RPBE on rescaled r²SCAN geometries run on titanium disilicide (Fddd, no. 70), free-standing 0.5 nm thick (111) film, cell axes a, b, c in order of increasing length, atomic layers: 8, termination: Si on both faces, unrelaxed outermost Si–Si interlayer spacing: 0.28 Å, temperature: 300 K, transport direction: [1-10] (remark: not checked against measurements; partly reconstructed from the ideal cut) finished: ballistic Landauer conductance per width = 2.15 G₀/nm, ballistic conductance per unit cross-sectional area = 0.332 ×10¹⁵ S/m², ballistic conductance per area normalized to the bulk value = 0.542, ratio of electrical conductivity to that of the bulk for a common constant relaxation time = 0.266